Computed values

breakdown of MoO2(CH3)Br already adsorbed on molybdenum (321) into MoO2Br* and CH3* by rev-vdW-DF2 (remark: this method missed its lab check; further bonds break past the saddle) -> activation barrier from the adsorbed reactant 0.39 eV
breakdown of CH2C(C)CCHCHC(C)CCHO already adsorbed on ruthenium (0001) into CCHCHC(C)CCHO* and CH2CC* by RPBE//rev-vdW-DF2 -> activation barrier from the adsorbed reactant 0.58 eV
CH3C* → CH2C* + H* step on the Al-terminated γ-TiAl(110) slab by r²SCAN+rVV10//rev-vdW-DF2 (remark: the same calculation in rev-vdW-DF2 missed its lab check; the slab's lower magnetic state isn't used) -> activation barrier from the adsorbed reactant 0.91 eV
*SiH2N(CH3)2 → *N(CH3)2 + *SiH2 on the Si-terminated (111) facet of NiSi2 by optB88-vdW//rev-vdW-DF2 (remark: the same calculation in rev-vdW-DF2 missed its lab check) -> activation barrier from the adsorbed reactant 0.33 eV
NCCN* → CCN* + N* on Ir(111) by rev-vdW-DF2 (remark: this method missed its lab check) -> activation barrier from the adsorbed reactant 0.85 eV
reaction Ti(N(CH3)2)(NH3)(Cp)* → Ti(N(CH3)2)(NH2)(Cp)* + H* on N/Ti-terminated TiN(100) by optB88-vdW//rev-vdW-DF2 (remark: the same calculation in rev-vdW-DF2 missed its lab check) -> activation barrier from the adsorbed reactant 0.34 eV
elementary step BBB* + * → B2* + B* on NbSi2(10-12) with Si termination by optB88-vdW//rev-vdW-DF2 (remark: the same calculation in rev-vdW-DF2 missed its lab check; the surface itself rearranges; the saddle has no imaginary mode on a rigid slab) -> activation barrier from the adsorbed reactant 0.33 eV
the reaction CH3N(CH)CH3* → CH3N(CH)CH2* + H* on Ni-terminated δ-Ni2Si(100) (axes b < a < c) by rev-vdW-DF2 (remark: this method missed its lab check) -> activation barrier from the adsorbed reactant 0.66 eV